First-principles data

CCH₂CH₂C on the (111) surface of iridium precovered with 3.9 nitrogen atoms per nm², 1.03 nm² cell | optB88-vdW//rev-vdW-DF2 (remark: the same calculation in rev-vdW-DF2 missed its lab check on clean surfaces) | formation energy (against CH4(g) and H2(g)): 3.55 eV | change in adsorption energy from the clean surface (positive if weaker): 0.78 eV